First-principles data

single Si adatom on C11b MoSi2(103) with mixed Mo/Si termination, without surface reconstruction | r²SCAN (remark: not checked against measurements; may include the magnetism of the slab's underside; this ideal face wouldn't be stable in equilibrium) | hop-rate prefactor across [010] (Vineyard, harmonic approximation): 11 THz | magnitude of the imaginary mode frequency at the saddle point for the hop across [010]: 4.8 THz